[GGA-PBE] cubic Li3Pb (Fm-3m, #225): density = 5.04 g/cm³, energy above competing phases = -2 meV/atom, cohesive energy = 2.27 eV/atom, states at Fermi level = 0.33 per eV per atom; vs observed: density 5.06 g/cm³ (β-Li3Bi type, X-ray density, X-ray diffraction)
[r²SCAN+rVV10] hexagonal MnS (P6_3/mmc, #194): density = 4.31 g/cm³, energy above competing phases = -70 meV/atom, cohesive energy = 4.38 eV/atom; vs observed: MnS (Fm-3m): density 4 g/cm³ (green form), cohesive energy 773 kJ/mol (heats of formation)
[HSE] monoclinic Tl3InBr6 (P2_1/c, #14): computed least direct gap = 3.07 eV
[r²SCAN+U] rhombohedral Ni2O3 (R-3c, #167): volume = 9 Å³ per atom